Si dangling bond back-bonded to three C atoms near the SiO2/4H-SiC(1-100) interface, 0.2 Å into the 4H-SiC from interface 1, total charge 0, reaction: Si• + HF → Si-F + H by LC-ωPBE (remark: one path at one site in one model; not checked against measurements) → asymptotic reaction energy (separated reactants to separated products) -0.56 eV
dangling orbital on indium coordinated by two As and one O in the vicinity of the interface that HfO2 forms with the In-terminated (001) surface of InAs, 0.3 Å into the InAs from interface 1, the upper cation-terminated (001) face of InAs against HfO2, total charge 0, reaction: In• + H2 → In-H + H by RPBE (remark: one path at one site in one model; an end point may not be fully relaxed; not checked against measurements) → asymptotic reaction energy (separated reactants to separated products) 2.30 eV